Calculated properties

r²SCAN with HSE06 band edges gives Co on Zr's site in monoclinic ZrO2 (P21/c) (in the growth that favours it most, with chemical potentials relative to the elements of -1.77 eV for Co and -9.04 eV for Zr) (remark: not checked against measurements) a formation energy with Fermi level at valence band top (charge +3) of 0.60 eV, a formation energy with Fermi level at valence band top (charge +2) of 0.90 eV, a formation energy with Fermi level at valence band top (charge +1) of 1.78 eV, a formation energy with Fermi level at valence band top (charge 0) of 2.73 eV, a formation energy with Fermi level at valence band top (charge -1) of 4.15 eV and a formation energy with Fermi level at valence band top (charge -2) of 6.56 eV.